Ta4Nb4SiCN4 [#21] (biaxial ε_∥ = -3%, (001) plane) was studied in PET-MAD-S 1.6 (machine-learned potential), where its strain-induced change in total energy equals 30.26 meV atom⁻¹ and its mean in-plane stress (negative in compression) equals -13.07 GPa.